Calculated properties

bare W(110), reaction WCl5 → WCl4* + Cl* at a full inhibitor layer of acetylacetone (enol) (bound by Hacac → C5H7O2* + ½ H2; 2.7 per nm²), 1.48 nm² cell / r2SCAN+rVV10 / smaller reactive W-Cl separation at the transition state 3.00 angstrom / longer active W-Cl distance in the transition state 4.25 angstrom / reacting tungsten–tungsten internuclear distance in the activated complex 3.91 angstrom